First-principles data

At the HSE06 level, Pd at the Zr position in ordered Hf₀.₅Zr₀.₅O₂ (P2₁, No. 4) (ordered compound, μi set to the pure elements) (remark: a hybrid suits this metal reservoir poorly; not checked against measurements) shows a formation energy with Fermi level in mid gap of 10.10 eV, a most stable charge with Fermi level in mid gap of -2 e, a formation energy with Fermi level at valence band top (charge +2) of 9.10 eV, a formation energy with Fermi level at valence band top (charge 0) of 11.13 eV, a formation energy with Fermi level at valence band top (charge -1) of 13.10 eV and a formation energy with Fermi level at valence band top (charge -2) of 15.84 eV.
At the r2SCAN level, tetragonal titanium aluminide (TiAl) (P4/mmm, No. 123) (L1_0, uniaxial tensile stress along [100] with the remaining stress components relaxed to zero) (remark: this method missed its lab check; run without spin, though a magnetic state lies lower at the highest stress; in r2SCAN an instability sets in before the peak) shows a ratio of the ideal strength to the Young's modulus of 0.133.
According to r2SCAN+rVV10//rev-vdW-DF2, CO-precovered Ru(0001) (9.8 CO per nm²) with adsorbed CH₂CH₂I (surface cell area 1.02 nm²) (remark: the same calculation in rev-vdW-DF2 missed its lab check on clean surfaces; an adsorbed state may be short-lived) has a formation energy (against CH4(g), HI(g) and H2(g)) of 1.06 eV.
According to DD-RSH-CAM, Sb at the Al position in cubic ordered Ga₀.₂₅Al₀.₇₅P (P-43m, No. 215) (atomically ordered alloy) has a transition level above valence band (+2/+1) of 1.41 eV, a transition level below conduction band (+2/+1) of 1.05 eV, a transition level above valence band (+1/0) of 1.81 eV and a transition level below conduction band (+1/0) of 0.65 eV.